{"formula": "TiSi3O8", "sg": "C2/m", "case": "point defect Va(O)^{0} (site 3 of 3), 36-atom host supercell, chemical potentials taken from the elemental phases", "xc": "DFT (PBE)", "formation energy [eV]": 5.87}
{"formula": "Ge5Si", "sg": "P3m1", "case": "(11-20) surface, 6.1 Å layer with hydrogen surface passivation", "xc": "HSE06 hybrid DFT", "calculated smallest direct gap [eV]": 2.176}
{"formula": "PtNiGeSi", "sg": "P4mm", "xc": "DFT (PBEsol)", "elastic constant C13 [GPa]": 127.6, "elastic constant C33 [GPa]": 356.3, "elastic constant C44 [GPa]": 75.60}
{"formula": "Pb2TiSnO6", "sg": "I4mm", "case": "F substituting for O (next to 1 Sn), 8.33% F", "xc": "DFT (PBE)", "calculated widest gap near the Fermi level [eV]": 1.255, "calculated gap between filled and empty levels [eV]": 0.207}